First-principles data

| Compound | Symmetry | Case | Method | Result | measured |
|---|---|---|---|---|---|
| monoclinic V3O7 | C2/c | - | r2SCAN+U | capacity on filling it with Li 66 mAh/g | - |
| hexagonal ordered AlTe0.5Se0.5 | P-6m2 | - | r2SCAN+rVV10 | volume 28 Å³/atom | - |
| tetragonal ordered Ta2Se0.5S0.5 | P4mm | - | rev-vdW-DF2 | formation energy -0.5 eV/atom | - |
| trigonal RbLiSnF6 | P-31c | - | r2SCAN+rVV10 | density 3.65 g/cm³; energy above competing phases 42 meV/atom; cohesive energy 4.25 eV/atom | - |
| rhombohedral GeAs2Te4 | R-3m | - | r2SCAN+rVV10 | density 6.32 g/cm³; energy above competing phases 22 meV/atom; cohesive energy 2.89 eV/atom | density = 6.26 g/cm³ (trigonal, X-ray density) |
| Ruddlesden-Popper Sr3Fe2O7 | - | - | r2SCAN, for its lowest face | surface energy 0.64 J/m²; work function 2.89 eV | - |
| tetragonal Tc2Ge | I4/mmm | - | r2SCAN | shear modulus 101 GPa; Young's modulus 269 GPa | - |
| Th4Ru7Sb6 | Im-3m | - | r2SCAN+rVV10 | shear modulus 85 GPa; Young's modulus 215 GPa | - |
| cubic Ta2N3 | - | - | r2SCAN | volume 12 Å³/atom | - |
| Sr3Sb2O | Cmcm | - | r2SCAN+rVV10 | elongation of the equilibrium shape 1.03; flatness of the equilibrium shape 1.24; share of the equilibrium shape on its main form of face 24 %; mean surface energy of the equilibrium shape 0.677 J/m²; formation energy of a 5 nm particle -1.561 eV per atom; sphericity of the equilibrium shape 0.95 | - |
| Ti5Ru | P4/mmm | - | r2SCAN | bulk modulus 132 GPa | - |
| orthorhombic Nb5B6 | Cmmm | Sb at infinite dilution | r2SCAN | heat of solution of Sb on Nb's site 4.69 eV; heat of solution of Sb on Nb's site at saturation 4.69 eV; change of volume by one atom of Sb on Nb's site 2.6 Å³ | - |